First-principles data

Calculations on Ti on Hf's site next to interstitial H in HfO2 in Pca21 (charge +1, C1 symmetry, local vibrational mode: the 3rd highest of 3, a bend or wag of H across its bond to O) with r2SCAN yield a harmonic frequency ω of 856 cm-1.
Calculations on the band of the antisymmetric Hf-O stretch of OH bonded to Hf (mixed with the motion of the slab's own bonds; one mode per cell) at the reacting site before the step O-H* + O-Hf(OH)3* → (O)2Hf(OH)2* + H2O (earlier: HfCl4 binds at O-H and loses Cl as HCl, then H2O replaces the grafted group's Cl with OH, releasing HCl (three times)) on amorphous SiO₂ surface model (OH coverage = 4.1 nm⁻²) (A_cell = 1.5 nm²) with rev-vdW-DF2 (remark: such values missed their lab check in r2SCAN+rVV10; one small patch, and a learned potential made the glass; less sure, as it couples to atoms that were held) yield a harmonic frequency ω of 684 cm-1.
With RPBE at r²SCAN's lattice, we obtain for lithium at the gallium position adjacent to silicon at the gallium position (Li_Ga–Si_Ga) in monoclinic gallium oxide (charge 0, at a 4-fold site of Ga, C1 symmetry, local vibrational mode: the 3rd highest of 3, mainly a stretch of O-Si) (remark: its lab check passed, but had no case like this; may lie within the host's longitudinal optical band) a harmonic frequency ω of 825 cm-1.
With r2SCAN, we obtain for oxygen at the sulfur position adjacent to titanium at the molybdenum position (O_S–Ti_Mo) in 2H-molybdenum disulfide in P6₃/mmc, No. 194 (2H polytype, at the measured lattice, charge 0, Cs symmetry, local vibrational mode: the highest of 4) a harmonic frequency ω of 561 cm-1 and a ¹⁸O-labelled mode wavenumber in the harmonic approximation (label replacing the ¹⁶O of the defect) of 535 cm-1.
With HSE06 at r²SCAN's lattice, we obtain for substitutional germanium adjacent to substitutional oxygen (Ge_C–O_C) in cubic diamond (carbon) (charge -2, Cs symmetry, local vibrational mode: the only one found about its light atoms, mainly a stretch of C-O) a harmonic frequency ω of 1736 cm-1.
With PBEsol, we obtain for B on N's site next to N on B's site in h-BN in P63/mmc (at the measured lattice, charge 0, C1 but nearly Cs symmetry, local vibrational mode: the only one, shared by the defect's B and N) an ω_harm (96-site cell, 1 k-point) of 1643 cm-1.
With PBEsol, we obtain for the band of the skeletal bend at C bonded to three C and N (mixed with the skeletal bend at SiH2 bonded to N and O; the 3rd highest in wavenumber of 3 such; one mode per cell) at the reacting site before the step O-H* + O-SiH2(NHtBu)* → (O)2SiH2* + tBuNH2 (earlier: SiH2(NHtBu)2 binds at O-H and loses NHtBu as tBuNH2) on amorphous InGaZnO₄ surface model (OH coverage = 6.9 nm⁻²) (A_cell = 1.2 nm²) (remark: such values missed their lab check in r2SCAN+rVV10; one small patch, and a learned potential made the glass) a harmonic frequency ω of 318 cm-1.
With PBEsol, we obtain for the band of the O-H stretch of hydrogen-bonded OH bonded to three Ti (the lower in wavenumber of 2 such; one mode per cell) at the reacting site after the step O-H* + MoO2Cl2 → O-MoO2Cl* + HCl on O-terminated TiN(111) (a full O layer at the next N sites) with H on 1/3 of the O atoms (A_cell = 0.9 nm²) (remark: such values missed their lab check in r2SCAN+rVV10; an idealized termination; the product may have lower forms) a harmonic frequency ω of 3142 cm-1.
With r²SCAN+rVV10, we obtain for a loss peak (mostly the S-H stretch of hydrogen-bonded SH2 bonded to Zn; the lower in wavenumber of 2 such) in the infrared difference spectrum (after less before, reacting groups only, field normal to the surface, 20 cm-1 line width) of the step S-H* + MoO2Cl2 → S-MoO2Cl* + HCl on mixed adlayer of H₂S, SH and H on sphalerite-structure ZnS(110), formed by adsorbing one molecule per top-layer Zn and dissociating a third of the molecules (A_cell = 1.2 nm²) (remark: the product may have lower forms) a harmonic frequency ω of 2177 cm-1.
Calculations on the band of the scissor of NH2 bonded to Ga (2 modes per cell) at the reacting site before the step N-H* + SiMe3(NMe2) → N-SiMe3* + HNMe2 on GaN(101̄0) with NH₂ and H coadsorbed one per site on all first-layer Ga and N atoms respectively (A_cell = 1.0 nm²) with rev-vdW-DF2 yield an intensity-weighted harmonic frequency ΣI_iω_i/ΣI_i of 1523 cm-1.
Calculations on the band of the bend of OH bonded to two Al (the 2nd highest in wavenumber of 4 such; 2 modes per cell) at the reacting site after the step O-H* + Si(nPr)Cl3 → O-Si(nPr)Cl2* + HCl on hydroxylated α-Al₂O₃(0001) surface with 15.3 bridging OH groups per nm² (A_cell = 1.4 nm²) with PBEsol (remark: such values missed their lab check in r2SCAN+rVV10; the product may have lower forms; less sure, as it couples to atoms that were held) yield an intensity-weighted harmonic frequency ΣI_iω_i/ΣI_i of 851 cm-1.
With PBEsol, we obtain for the band of the Zr-F stretch of F bonded to two Zr (mixed with the antisymmetric Zr-F stretch of F bonded to three Zr; the lower in wavenumber of 2 such; 3 modes per cell) on fluorinated monoclinic ZrO2(-111), with 18.0 F per nm² (A_cell = 1.3 nm²) (remark: such values missed their lab check in r2SCAN+rVV10; less sure, as it couples to atoms that were held) an intensity-weighted harmonic frequency ΣI_iω_i/ΣI_i of 458 cm-1.